r2SCAN predicts that NaY(PO₄)F in C2/m, No. 12 has a mean onsite force constant of the sodium atoms of 36 N/m, a mean onsite force constant of the yttrium atoms of 250 N/m, a mean onsite force constant of the phosphorus atoms of 1036 N/m, a mean onsite force constant of the oxygen atoms of 337 N/m and a mean onsite force constant of the fluorine atoms of 100 N/m.

r2SCAN gives SrRuTeO₆ in P312, No. 149 a mean onsite force constant of the strontium atoms of 90 N/m, a mean onsite force constant of the ruthenium atoms of 519 N/m, a mean onsite force constant of the tellurium atoms of 637 N/m and a mean onsite force constant of the oxygen atoms of 213 N/m.

r2SCAN predicts that Ba₆Lu₂W₃O₁₈ in R-3m, No. 166 has a mean onsite force constant of the barium atoms of 96 N/m, a mean onsite force constant of the lutetium atoms of 266 N/m, a mean onsite force constant of the tungsten atoms of 644 N/m and a mean onsite force constant of the oxygen atoms of 193 N/m.

r2SCAN+U gives manganese tungsten oxide in P2/c, No. 13 a mean onsite force constant of the manganese atoms of 132 N/m, a mean onsite force constant of the tungsten atoms of 741 N/m and a mean onsite force constant of the oxygen atoms of 250 N/m.

r2SCAN predicts that SnIrSe in P2₁/c, No. 14 has a mean onsite force constant of the tin atoms of 168 N/m, a mean onsite force constant of the iridium atoms of 255 N/m and a mean onsite force constant of the selenium atoms of 191 N/m.

r2SCAN+rVV10 gives KZnAs in P-6m2, No. 187 a mean onsite force constant of the potassium atoms of 31 N/m, a mean onsite force constant of the zinc atoms of 107 N/m and a mean onsite force constant of the arsenic atoms of 122 N/m.

r2SCAN+U gives CoIrF6 in R-3 a mean onsite force constant of the cobalt atoms of 196 N/m, a mean onsite force constant of the iridium atoms of 785 N/m and a mean onsite force constant of the fluorine atoms of 156 N/m.

r2SCAN gives Fe₂Co in Cmmm, No. 65 a mean onsite force constant of the iron atoms of 195 N/m and a mean onsite force constant of the cobalt atoms of 187 N/m.

r2SCAN+U gives V2(PO4)3 in P-1 a mean onsite force constant of the vanadium atoms of 450 N/m, a mean onsite force constant of the phosphorus atoms of 922 N/m and a mean onsite force constant of the oxygen atoms of 349 N/m.

r2SCAN+U predicts that Ni2VO3(PO4) in Cm has a mean onsite force constant of the nickel atoms of 155 N/m, a mean onsite force constant of the vanadium atoms of 721 N/m, a mean onsite force constant of the phosphorus atoms of 957 N/m and a mean onsite force constant of the oxygen atoms of 307 N/m.

r2SCAN+U predicts that MnFeSi₂O₆ in C2/c, No. 15 has a mean onsite force constant of the manganese atoms of 141 N/m, a mean onsite force constant of the iron atoms of 182 N/m, a mean onsite force constant of the silicon atoms of 723 N/m and a mean onsite force constant of the oxygen atoms of 319 N/m.

r2SCAN+U+rVV10 predicts that RbTiBr₃ in P-1, No. 2 has a mean onsite force constant of the rubidium atoms of 15 N/m, a mean onsite force constant of the titanium atoms of 118 N/m and a mean onsite force constant of the bromine atoms of 59 N/m.

r2SCAN+rVV10 predicts that diyttrium tritelluride in C2/m, No. 12 has a mean onsite force constant of the yttrium atoms of 102 N/m and a mean onsite force constant of the tellurium atoms of 85 N/m.

r2SCAN predicts that MgGeP2 in P-4m2 has a mean onsite force constant of the magnesium atoms of 118 N/m, a mean onsite force constant of the germanium atoms of 186 N/m and a mean onsite force constant of the phosphorus atoms of 166 N/m.

r2SCAN gives chalcopyrite BeSnAs2 in I-42d a mean onsite force constant of the beryllium atoms of 116 N/m, a mean onsite force constant of the tin atoms of 177 N/m and a mean onsite force constant of the arsenic atoms of 163 N/m.

r2SCAN gives Sr₆MgRu₂O₁₂ in C2/m, No. 12 a mean onsite force constant of the strontium atoms of 110 N/m, a mean onsite force constant of the magnesium atoms of 195 N/m, a mean onsite force constant of the ruthenium atoms of 608 N/m and a mean onsite force constant of the oxygen atoms of 174 N/m.